Computed values

YSc$_{5}$N$_{6}$ (space group C2/m) by r2SCAN meta-GGA -> max. phonon frequency 673 cm⁻¹, maximum ω$_{LO}$(Γ) 647 cm⁻¹, arithmetic mean of the phonon frequencies 360 cm⁻¹, equivalent Debye temperature for the first phonon frequency moment 691 K, largest gap in the vibrational density of states (VDOS) 0 cm⁻¹, ZPE 67.0 meV/atom